* Pd/HfO2: r²SCAN (remark: a learned potential made the glass) work function Φ of the detached electrode 4.92 eV, W_sep (unrelaxed) 1.27 J m⁻²
* HfRe/HfO2: r²SCAN (remark: a learned potential made the glass) work function Φ of the detached electrode 3.53 eV, W_sep (unrelaxed) 3.54 J m⁻²
* Y3Pt/HfSiO4: r²SCAN (remark: a learned potential made the glass) work function Φ of the detached electrode 2.82 eV
* TaSi3/ZrO2: r²SCAN (remark: a learned potential made the glass) work function Φ of the detached electrode 4.65 eV, W_sep (unrelaxed) 1.89 J m⁻²
* CrTi on amorphous HfO2: r²SCAN (remark: a learned potential made the glass) work function Φ of the detached electrode 3.56 eV, W_sep (unrelaxed) 3.69 J m⁻²
* LaSn/Al2O3: r²SCAN (remark: a learned potential made the glass) work function Φ of the detached electrode 2.52 eV, W_sep (unrelaxed) 2.13 J m⁻²
* La3Ir/HfO2: r²SCAN (remark: a learned potential made the glass) work function Φ of the detached electrode 2.66 eV
* Pt3Au/ZrO2: r²SCAN (remark: a learned potential made the glass) work function Φ of the detached electrode 5.29 eV, W_sep (unrelaxed) 1.26 J m⁻²
* BaOs/HfSiO4: r²SCAN (remark: a learned potential made the glass) work function Φ of the detached electrode 2.27 eV
* Sr3Ir/HfO2: r²SCAN (remark: a learned potential made the glass) work function Φ of the detached electrode 2.58 eV
* AlSi3/Al2O3: r²SCAN (remark: a learned potential made the glass) work function Φ of the detached electrode 4.45 eV, W_sep (unrelaxed) 2.02 J m⁻²
* AuPb/Al2O3: r²SCAN (remark: a learned potential made the glass) work function Φ of the detached electrode 3.75 eV, W_sep (unrelaxed) 0.302 J m⁻²